Q: What does optB88-vdW give for L12 NbRu3?
A: The density of states within about 0.2 eV of the Fermi level is 1.151 states/eV per atom and the mean Fermi velocity is 4.828 10⁵ m/s.